Calculated properties

Q: What does DFT (PBEsol) give for the Co_Rh substitutional defect at the coincidence interface between RhAl(110) and O-terminated SiO2(0001) (α-quartz) (1 solute per 1.25 nm², 10:6 surface unit cell match, twist angle 0°, SiO2 strain 0.9% and -1.1%) (remark: not checked against measurements; an idealized interface, with no sites tried inside the SiO2; the partner has distorted)?
A: The segregation energy at the most stable site, relative to a substitutional site in bulk RhAl (negative = favorable segregation) is -1.07 eV.

Q: What does hybrid DFT (HSE06) give for Bi on Se's site in MgZn7Se8 in F-43m (an ordered alloy, on the 16e site with 4 Zn neighbours at a mean 2.47 Å) (remark: not checked against measurements)?
A: The minimum stable charge q_min is -1 e.

Q: What does RPBE on r2SCAN geometries give for Li_Ir in Al1 Ir1 in Pm-3m (remark: not checked against measurements; may not be converged with the cell's size)?
A: The heat of solution of lithium (references: bulk Li and bulk Ir) is 0.53 eV.

Q: What does DFT (r2SCAN) give for a free-standing 1.13 nm thick (11-20) film of MoP in P-6m2 (7 atomic layers, with 5.6 N atoms/nm² adsorbed in an ordered layer on the top face) (remark: magnetic here, unlike the bulk, perhaps spuriously; functionals differ widely on its moments)?
A: The max. site magnetic moment is 1.36 μB, the minimum local magnetic moment (negative if antiparallel to the largest) is -0.03 μB and the summed site magnetic moments Σm_i per 15-atom cell is 1.82 μB.

Q: What does r2SCAN+rVV10 give for the band of the antisymmetric C-H stretch of CH3 bonded to N (the 3rd highest in wavenumber of 3 such; 6 modes per cell) at the reacting site after the step Si-H* + Hf(NMe2)4 → Si-Hf(NMe2)3* + HNMe2 on 4H-SiC(0001) with one Si–H bond at every outermost Si atom (1.0 nm² surface cell) (remark: the product may have lower forms)?
A: The harmonic wavenumber of the lowest mode in the band is 2983 cm^-1 and the upper end of the band's harmonic frequency range is 2992 cm^-1.

Q: What does DFT (r2SCAN) give for B substituting for Si at the (103)[010] symmetric tilt grain boundary in C11b WSi2 (one solute atom per 1.00 nm²) (remark: not checked against measurements)?
A: The segregation energy at the most stable site, relative to a substitutional site in bulk WSi2 (negative = favorable segregation) is -0.25 eV.

Q: What does r2SCAN molecular dynamics give for one impact of a neutral 15 eV Ar atom on H/Si(100)-(2×1) (two H per dimer, one on each atom) (incident along the surface normal, on a trajectory passing 1.92 Å from the Si atom 1.2 Å below the top and 0.14 Å from the Si atom 2.5 Å below the top, substrate at 0 K, depth measured down from the topmost host atom, negative above it) (remark: one trajectory, not a mean)?
A: The potential energy gain after 1.3 fs is -0.01 eV, the potential energy gain after 8.9 fs is 0.03 eV, the potential energy gain after 16.6 fs is 0.19 eV, the potential energy gain after 24.3 fs is 0.81 eV, the potential energy gain after 32.4 fs is 2.89 eV and the potential energy gain after 41.7 fs is 7.31 eV.

Task: estimate the HSE06 ΔSCF on r2SCAN geometries result for a Ca_Zr-F_O pair in monoclinic ZrO2 in P21/c (charge -1, on the O site with 3 Zr at 2.05 to 2.16 Å, atom: O with 2 Zr at 1.96 to 2.07 Å and 1 Ca at 2.20 Å, 2.2 Å from the defect) (remark: such values missed their lab check).
Answer: oxygen 1s core-electron binding energy minus its value at the same site in the defect-free lattice -0.64 eV and O 1s core-level binding energy shift relative to the average over O sites in the perfect crystal -0.89 eV

Task: estimate the HSE06 ΔSCF on r2SCAN+rVV10 geometries result for a C atom (bonded to O and Co, and to N of the surface) of intact adsorbed CoCp(CO)2 on bare GaN(10-10) (coverage 1.01 per nm²) (remark: its lab check passed, but had no case like this; less sure, as electrons probably drifted into a level that the hole pulls down).
Answer: BE(C 1s) relative to E_vac of the surface prior to adsorption (single-line experimental calibration) 292.14 eV

Q: What does ωB97M-V//ωB97X-D3(BJ) give for the gas-phase dissociative ionization e⁻ + W(CO)5(thf) → W(CO)4(thf) + CO⁺ + 2 e⁻ (thf: tetrahydrofuran) (remark: not checked against measurements)?
A: The minimum energy thermochemically required for the reaction at 0 K is 15.75 eV.

Task: estimate the optB86b-vdW result for a bilayer of MoSiGeN4 (N-Si-N-Mo-N-Ge-N from the bottom) on MoSi2N4 in AbBcBbA CbBaBbC stacking (registry given bottom first, anions in caps, strained to a shared lattice constant a) (remark: not checked against measurements).
Answer: E − E(AbBcBbA BaAcAaB) 42.25 meV per unit cell, distance from the top atomic plane of the lower layer to the bottom atomic plane of the upper layer 3.118 Å, electrostatic potential step Δφ across the slab (vacuum above minus below) -569.3 mV, ω_shear (rigid layers) 8.8 cm^-1 and ω_LBM (rigid layers) 29.3 cm^-1

Q: What does HSE06 on r2SCAN geometries give for an H atom (neighbours In at 1.76 Å (which has 3 O), Zn at 2.09 Å (4 O); nearest O at 2.40 and 2.58 Å) at an O vacancy with one H 2.7 Å away (charge 0; as H on metal; the missing O was bonded to 2 In and 1 Zn; the metals nearest to the vacant site are In at 1.7 Å, Zn at 2.1 Å, In at 2.2 Å, In at 3.1 Å and Zn at 3.7 Å) in amorphous In-Zn oxide (In:Zn = 1:1) (remark: a learned potential made the glass; this form is never the stable one in HSE06)?
A: The N_s↑ − N_s↓ in the atom's PAW sphere is 0.060 electrons.